| formula | case | theory | remark | share of the named motion in the band [%] |
|---|---|---|---|---|
| SiO₂ (amorphous, surface OH: 4.1 nm⁻²) | band of the scissor of CH2 bonded to C and O (mixed with the antisymmetric deformation of CH3 bonded to C; one mode per cell) at the reacting site after the step O-H* + SiMe3(OEt) → O-SiMe2(OEt)* + CH4, cell covering 1.5 square nanometres | r2SCAN+rVV10 | one small patch, and a learned potential made the glass; the product may have lower forms | 79 |